Computed values

crystal; space group; case; method; remark; result
As substituted for one Ta atom 0.9 Å beneath the N-terminated (10-11) surface of ε-TaN; -; As relaxes off the site; r2SCAN+rVV10 on rescaled rev-vdW-DF2 geometries; "the same calculation in rev-vdW-DF2 missed its lab check on pure metals; metastable, as a structure with a displaced host atom lies lower"; "ΔE for host + AsH3(g) → host with As in place of one Ta + 3/2 H2(g) + Ta(s) 1.88 eV; E_seg (vs. equivalent site 3.3 Å deep, negative when this site is preferred) -2.26 eV"
clean (111) surface of platinum; -; "surface Pt atom (bonded to 9 Pt, and to Cl of the adsorbate; level with the adsorbate-free surface's top heavy atom; one of 3 alike) beside adsorbed atomic Cl, coverage 0.94 per nm²"; r2SCAN+rVV10; -; "lower end of the Pt–Pt bond-length range 2.68 Å; upper end of the Pt–Pt bond-length range 2.99 Å; Pt–Cl bond length to the adsorbate 2.46 Å"
NiAl (nickel monoaluminide); No. 221; antimony impurity atoms dissolved, rich limits set by the pure elements or spontaneous vacancies, ignoring other compounds; r2SCAN; "this method missed its lab check; may not be converged with the cell's size; this route is in doubt"; "activation energy for Ni-vacancy-mediated diffusion at equilibrium under Ni-rich conditions, referenced to the most stable site 6.33 eV; activation energy for Ni-vacancy-mediated diffusion at equilibrium under Al-rich conditions, referenced to the most stable site 3.16 eV"
a regular O atom (as a self-trapping site) near the interface of amorphous HfO2 on amorphous InGaZn4O7; -; 3.7 Å into the amorphous HfO2 from interface 1, at a site bonded to 2 Hf; HSE06; "one site in one model; this method missed its lab check"; "defect level (+2/0) above EV of a-InGaZn4O7 1.14 eV; EC − Et (+2/0, a-InGaZn4O7) 1.34 eV; defect level (+2/0) above EV of a-HfO2 0.95 eV; EC − Et (+2/0, a-HfO2) 4.61 eV"